Simulation summary

Compound; Symmetry; Case; Theory; Remark; Result
GeBi2Te4 on WSi2N4; -; -; HSE06 with a spin-orbit shift; -; "calculated bandgap of WSi₂N₄ 2.730 eV; calculated bandgap of GeBi₂Te₄ 0.532 eV"
BaMgP₂O₇; #14; evaluated at temperature T = 300 K; r2SCAN; -; ω at 90% κ_ph accumulation 194 cm⁻¹
Rb₃TlAu₆Se₅; #157; -; r²SCAN+rVV10; -; "principal EFG component V_zz at the Au site -46.4 ×10²¹ V/m²; η_Q(Au) 0.14; magnitude of e²qQ/h at the Au site 614 MHz; position of the highest-frequency peak in the gold NQR spectrum 308 MHz"
K2NiF4-type Ca₂GeO₄; #139; Al_Ge, defect formation energy minimized over growth conditions; r²SCAN with HSE06 band edges; further charges may be stable; defect formation enthalpy with the Fermi energy at midgap -1.10 eV
Y12Co6Si; Im-3; -; r2SCAN; -; magnon bandwidth W 342 meV
Ca₅Ir₂Zn₅; #12; -; r2SCAN; -; "principal EFG component V_zz at the Ir site 15.2 ×10²¹ V/m²; η_Q(Ir) 0.42; magnitude of e²qQ/h at the Ir site 300 MHz; position of the highest-frequency peak in the iridium NQR spectrum 154 MHz"
Fe4CoSiB2; I4/mcm; -; r²SCAN + SOC; -; "magnetic anisotropy constant K 0.17 MJ/m³; E_MCA 0.016 meV per magnetic atom; anisotropy field 0.27 T; dimensionless magnetic hardness (κ) 0.30; theoretical maximum energy product 273 kJ/m³"
ScIr₂Si; #63; -; r2SCAN; -; "principal EFG component V_zz at the Ir site 13.9 ×10²¹ V/m²; η_Q(Ir) 0.70"
CdIn₄P₄Se; #160; -; r²SCAN+rVV10; -; "one-dimensional rms displacement of Cd atoms at 0 K 0.047 Å; one-dimensional rms displacement of In atoms at 0 K 0.041 Å; one-dimensional rms displacement of P atoms at 0 K 0.050 Å; one-dimensional rms displacement of Se atoms at 0 K 0.045 Å"
CaCoO(AsO4); P212121; -; HSE06; -; highest Co on-site moment magnitude within atom-centered spheres 2.92 Bohr magnetons
Ca₆PtAu; #38; gold-197 Mössbauer spectra; r2SCAN; -; "Mössbauer quadrupole splitting of gold 1.11 mm/s; principal EFG component V_zz at the Au site 10.5 ×10²¹ V/m²; η_Q(Au) 0.01"
Ti₂FePd; #123; -; r²SCAN + SOC; -; "m_L(Fe) with spins along the c direction 0.030 Bohr magnetons; Fe orbital moment for magnetization along the a axis 0.031 Bohr magnetons"